## WSO6 (space group P4mm)
DFT (PBEsol) results
E_f: -1.4 eV/atom

## In₆Sb₅N (space group P31m, #157)
DFT (PBEsol) results
E_f: 0.0 eV/atom

## V2GeSi3 (space group C2)
MS2 results
remark: doubtful: it includes the strain energy of another functional's geometry
E_f: -0.3 eV/atom

## Mn₂SbP₂ (space group P6₃/mmc, #194)
SevenNet-l3i5 (machine-learned potential) results
remark: doubtful: it includes the strain energy of another functional's geometry
E_f: -0.1 eV/atom

## WMoSe3S (space group P3m1)
r2SCAN+rVV10 results
remark: doubtful: it includes the strain energy of another functional's geometry
E_f: -0.7 eV/atom

## GeZrO₃ (space group Amm2, #38)
DFT (PBE) results
E_f: -2.4 eV/atom

## CdHgZnSe₃ (space group Imm2, #44)
PET-OMat-S (machine-learned potential) results
E_f: -0.5 eV/atom

## ordered Mg₀.₂₅Cd₀.₅Zn₀.₂₅Se (space group P1, #1)
DFT (PBEsol) results
E_f: -0.7 eV/atom

## ordered Mg₀.₅Zn₀.₅O (space group P3m1, #156), ordered P3m1 structure with 38% unlike-atom pairs
DFT (PBE) results
remark: doubtful: it includes the strain energy of another functional's geometry
E_f: -1.9 eV/atom

## Pt₃NiGe₂Si₂ (space group Pm, #6)
DFT (r2SCAN) results
remark: doubtful: it includes the strain energy of another functional's geometry
E_f: -0.5 eV/atom

## SrRuO3 (space group Cmcm)
SevenNet-0 (machine-learned potential) results
E_f: -1.8 eV/atom

## NaMnNO₄ (space group Pnma, #62)
PBE+U results
E_f: -1.2 eV/atom

## Bi₂NClI₂ (space group P4̄m2, #115)
DFT (PBEsol) results
E_f: 0.3 eV/atom

## VZr₂S₃Se₃ (space group P3m1, #156)
DFT (PBEsol) results
remark: doubtful: it includes the strain energy of another functional's geometry
E_f: -1.2 eV/atom

## HfZr₂In (space group Fm3̄m, #225)
DFT (PBE) results
E_f: 0.0 eV/atom

## LiTiO₃ (space group P4mm, #99)
MACE-MPA-0 (machine-learned potential) results
E_f: -2.4 eV/atom